Computed values

formula & theory & remark & result \\
\hline
amorphous SnO2–ZrO2–GeO2 (80 mol% SnO2, 14 mol% ZrO2, 6 mol% GeO2) & r2SCAN+rVV10 & a learned potential made the glass & minimum thermal conductivity κ_min at 300 K from the Cahill model 0.98 W/m-K; Cahill–Pohl κ_min in the high-temperature limit 1.1 W/m-K; longitudinal elastic wave speed 5.33 km/s; shear sound velocity 2.74 km/s \\
amorphous (TiO2)0.54(Ta2O5)0.241(Nb2O5)0.219 & r2SCAN+rVV10 & a learned potential made the glass & harmonic heat capacity at 500 K 0.510 J g⁻¹ K⁻¹; harmonic heat capacity at 600 K 0.529 J g⁻¹ K⁻¹ \\
amorphous Mo72Ti16Ta12 (at.%) & DFT-r2SCAN & a learned potential made the glass; some cells are partly ordered & density ρ 9.90 g cm⁻³ \\
amorphous (HfO2)0.611(TiO2)0.221(SiO2)0.116(Y2O3)0.053 & r2SCAN+rVV10 & a learned potential made the glass & high-frequency dielectric constant ε∞ 4.25; total static dielectric constant 19.5 \\